Crystal & System & Method & Remark & Energy of the initial state with respect to the neutral dangling bond plus free H$_{2}$ [eV] & Transition-state energy, E$_{TS}$, with the bare neutral dangling bond and H$_{2}$ in the gas phase as the energy zero [eV] & ΔE$_{rxn}$ (separated reactants → separated products) [eV] \\
\hline
Si dangling bond (backed by one Ge, one O and one Si) near the interface of HfO$_{2}$/SiO$_{2}$ on Si$_{0.5}$Ge$_{0.5}$(001) strained to Si & 0.4 Å into the Si0.5Ge0.5 from interface 4, the lower (001) face of Si0.5Ge0.5 against SiO2, total charge 0, reaction: Si• + H2 → Si-H + H & r²SCAN & one path at one site in one model; the released atom ends up bonded, not free; the same calculation in HSE06 missed its lab check & -0.18 & 0.82 & 1.02 \\